DFT results

Compound & Symmetry & Functional & Mean atomic volume [Å3/atom] \\
\hline
Al4Ti3SnTa2Nb2O24 & Pm & r²SCAN & 10.5 \\